Simulation summary

C11H12O6 (P-1) / r2SCAN+rVV10 shifted to the HSE06 gap / refractive index at 589 nm (at 21° from b): 1.55 / refractive index at 589 nm (at 29° from a): 1.81 / refractive index at 589 nm (at 27° from c): 1.96
Ru2Sb3As (Pm) / DFT (r2SCAN) / mean Bader charge (Ru): -0.28 e / mean Bader charge (Sb): 0.23 e / mean Bader charge (As): -0.14 e
AlMoVTi (F-43m) / DFT (r2SCAN) / interband ε2 (3 eV): 25 / interband ε2 (5 eV): 10
C20H16N2O8 (P-1) / r2SCAN+rVV10 / electrons per atom (filled shells, C 2p): 2.6 / band centre from the valence band top (filled shells, C 2p): -4.82 eV / electrons per atom (filled shells, H 1s): 0.6 / band centre from the valence band top (filled shells, H 1s): -5.85 eV / electrons per atom (filled shells, O 2p): 4.6 / band centre from the valence band top (filled shells, O 2p): -3.82 eV